1. YNiGe3 in Cmmm, No. 65: DFT (r2SCAN) mean phonon frequency (Y) 139 cm-1, mean phonon frequency (Ni) 208 cm-1, mean phonon frequency (Ge) 166 cm-1
2. Ti4C3N in Pm-3m, No. 221: DFT (r2SCAN) mean phonon frequency (Ti) 296 cm-1, mean phonon frequency (C) 601 cm-1, mean phonon frequency (N) 518 cm-1
3. NiGeF6 in R-3, No. 148: r²SCAN+U mean phonon frequency (Ni) 230 cm-1, mean phonon frequency (Ge) 318 cm-1, mean phonon frequency (F) 347 cm-1
4. Sr2LaRuO6 in P21/c: DFT (r2SCAN) mean phonon frequency (Sr) 125 cm-1, mean phonon frequency (La) 143 cm-1, mean phonon frequency (Ru) 260 cm-1, mean phonon frequency (O) 368 cm-1
5. NaSr3RhO6 in R-3c, No. 167: DFT (r2SCAN) mean phonon frequency 285 cm-1, Debye temperature of the mean phonon frequency 547 K, widest phonon gap 0 cm-1, zero point energy 53.0 meV/atom, isochoric specific heat at 298 K 0.474 J/(g K)
6. Ag2HfS3 in Cmce, No. 64: DFT (r2SCAN) mean phonon frequency (Ag) 71 cm-1, mean phonon frequency (Hf) 100 cm-1, mean phonon frequency (S) 241 cm-1
7. InGaSeS2 in Cmc2_1, No. 36: r²SCAN+rVV10 mean phonon frequency (In) 116 cm-1, mean phonon frequency (Ga) 180 cm-1, mean phonon frequency (Se) 151 cm-1, mean phonon frequency (S) 247 cm-1
8. Rb2(NH3)2C2 in C2/m, No. 12: DFT (r2SCAN) mean phonon frequency (Rb) 68 cm-1, mean phonon frequency (C) 468 cm-1, mean phonon frequency (N) 454 cm-1, mean phonon frequency (H) 1692 cm-1
9. Cu2ZnSnSe3S in P1, No. 1: DFT (r2SCAN) mean phonon frequency 155 cm-1, Debye temperature of the mean phonon frequency 298 K, widest phonon gap 45 cm-1, zero point energy 28.9 meV/atom, isochoric specific heat at 298 K 0.325 J/(g K)
10. MgGeN2 in Cm: DFT (r2SCAN) mean phonon frequency (Mg) 349 cm-1, mean phonon frequency (Ge) 270 cm-1, mean phonon frequency (N) 576 cm-1
11. BaSrMgTeO6 in F-43m, No. 216: DFT (r2SCAN) mean phonon frequency (Ba) 127 cm-1, mean phonon frequency (Sr) 110 cm-1, mean phonon frequency (Mg) 306 cm-1, mean phonon frequency (Te) 268 cm-1, mean phonon frequency (O) 413 cm-1
12. SrMg2Pd in Cmcm: DFT (r2SCAN) mean phonon frequency (Sr) 94 cm-1, mean phonon frequency (Mg) 193 cm-1, mean phonon frequency (Pd) 88 cm-1
13. Sr5Ir3O12 in P-62m, No. 189: DFT (r2SCAN) mean phonon frequency (Sr) 149 cm-1, mean phonon frequency (Ir) 181 cm-1, mean phonon frequency (O) 424 cm-1
14. Pd2Se3 in Cmcm, No. 63: r²SCAN+rVV10 mean phonon frequency (Pd) 145 cm-1, mean phonon frequency (Se) 160 cm-1
15. Sr2PtSbO6 in C2/m, No. 12: DFT (r2SCAN) mean phonon frequency (Sr) 136 cm-1, mean phonon frequency (Pt) 159 cm-1, mean phonon frequency (Sb) 229 cm-1, mean phonon frequency (O) 430 cm-1
16. C4H4O4N2 in P2_1/c, No. 14: r²SCAN+rVV10 mean phonon frequency (C) 825 cm-1, mean phonon frequency (H) 1660 cm-1, mean phonon frequency (O) 459 cm-1, mean phonon frequency (N) 894 cm-1
17. Sc3Hf5N8 in R-3m: DFT (r2SCAN) mean phonon frequency (Sc) 270 cm-1, mean phonon frequency (Hf) 146 cm-1, mean phonon frequency (N) 499 cm-1
18. Ba2MnTeO6 in Fm-3m: r²SCAN+U mean phonon frequency (Ba) 110 cm-1, mean phonon frequency (Mn) 193 cm-1, mean phonon frequency (Te) 258 cm-1, mean phonon frequency (O) 386 cm-1
19. ytterbium(II) iodide (YbI2) in P-3m1, No. 164: r²SCAN+rVV10 mean phonon frequency (Yb) 77 cm-1, mean phonon frequency (I) 80 cm-1
20. ordered Hf0.5Ti0.5O2 in P-1, No. 2: DFT (r2SCAN) mean phonon frequency (Hf) 153 cm-1, mean phonon frequency (Ti) 327 cm-1, mean phonon frequency (O) 458 cm-1
21. Cu3CdTi4O12 in Im-3, No. 204: DFT (r2SCAN) mean phonon frequency (Cu) 209 cm-1, mean phonon frequency (Cd) 87 cm-1, mean phonon frequency (Ti) 272 cm-1, mean phonon frequency (O) 425 cm-1
22. Ag2CdSiTe3S in Cm, No. 8: r²SCAN+rVV10 mean phonon frequency (Ag) 77 cm-1, mean phonon frequency (Cd) 88 cm-1, mean phonon frequency (Si) 327 cm-1, mean phonon frequency (Te) 110 cm-1, mean phonon frequency (S) 249 cm-1
23. ordered Hf0.5Zr0.5S3 in Pm, No. 6: r²SCAN+rVV10 mean phonon frequency (Hf) 130 cm-1, mean phonon frequency (Zr) 194 cm-1, mean phonon frequency (S) 260 cm-1
24. Ba3P4 in Fdd2, No. 43: r²SCAN+rVV10 mean phonon frequency (Ba) 87 cm-1, mean phonon frequency (P) 225 cm-1
25. CaBiF6 in R-3: DFT (r2SCAN) mean phonon frequency (Ca) 224 cm-1, mean phonon frequency (Bi) 123 cm-1, mean phonon frequency (F) 231 cm-1
26. C4H14Cl4HgN2 in P2_1/c, No. 14: r²SCAN+rVV10 mean phonon frequency (N) 690 cm-1, mean phonon frequency (H) 1727 cm-1, mean phonon frequency (Hg) 70 cm-1, mean phonon frequency (C) 814 cm-1, mean phonon frequency (Cl) 134 cm-1
27. zinc silicate-III: DFT (r2SCAN) mean phonon frequency (Zn) 188 cm-1, mean phonon frequency (Si) 588 cm-1, mean phonon frequency (O) 504 cm-1
28. Sc2V3O8 in P-1, No. 2: r²SCAN+U mean phonon frequency (Sc) 281 cm-1, mean phonon frequency (V) 301 cm-1, mean phonon frequency (O) 443 cm-1
29. Cs2AgSbCl6 double perovskite in Fm-3m: r²SCAN+rVV10 mean phonon frequency (Cs) 45 cm-1, mean phonon frequency (Ag) 84 cm-1, mean phonon frequency (Sb) 123 cm-1, mean phonon frequency (Cl) 122 cm-1
30. InAlMoO6 in P4_2nm, No. 102: DFT (r2SCAN) mean phonon frequency (In) 171 cm-1, mean phonon frequency (Al) 382 cm-1, mean phonon frequency (Mo) 271 cm-1, mean phonon frequency (O) 467 cm-1
31. palladium diphosphide (PdP2) in Pa-3, No. 205: DFT (r2SCAN) mean phonon frequency (Pd) 191 cm-1, mean phonon frequency (P) 335 cm-1
32. Bi8Se9 in R-3m, No. 166: r²SCAN+rVV10 mean phonon frequency (Bi) 73 cm-1, mean phonon frequency (Se) 119 cm-1